Simulation summary

At the r2SCAN+rVV10//rev-vdW-DF2 level, the reaction Rh(C2H4)2Cp(g) + SiHCl3(g) + 3/2 H2(g) → RhSi(s) + CpH(g) + 2 C2H4(g) + 3 HCl(g) (remark: this method missed its lab check, putting depositions too far uphill) shows a ΔEel for the reaction of 1.14 eV, a reaction free energy at 200 °C with each gas at 1 bar of -0.74 eV, a reaction free energy at 300 °C with each gas at 1 bar of -1.13 eV and a reaction free energy at 400 °C with each gas at 1 bar of -1.50 eV.
According to ωB97M-V//ωB97X-D3(BJ) (ωB97X-V for some structures), the gas-phase ligand exchange WOCl4 + Zn(C2H5)2 → WO(C2H5)Cl3 + Zn(C2H5)Cl (remark: not checked against measurements) has a ΔH‡(298 K) relative to separated reactants on the singlet surface of -23.8 kJ mol⁻¹.